formula & case & theory & remark & result \\
\hline
hydroxylated low-cristobalite SiO$_{2}$(101) with 4.9 non-geminal silanols per nm² & etch step (*O)2(*S)SiF + H2O(g) → (*O)(*S)SiF(OH) + *OH (H2O breaking the Si-O back bond; S in place of one of the site's O neighbours), surface unit cell of 1.63 nm² & ωB97M-V//r²SCAN+rVV10 & not checked against measurements & adsorption energy before reaction (negative if bound) -0.60 eV; reaction energy from the separated reactants to the product 0.36 eV; product energy relative to the isolated reactants, at the most favourable site found -0.13 eV \\
Si(100)-(2×1), with one H on each dimer atom & etch step (*Si)2(*SiH)SiH + CF2(g) → (*Si)2SiH-CF2-*SiH (CF2 inserting into the Si-Si dimer bond), 1.18 nm² cell & RPBE//r²SCAN+rVV10 & not checked against measurements & adsorption energy before reaction (negative if bound) 0.14 eV; reaction energy from the separated reactants to the product -1.76 eV \\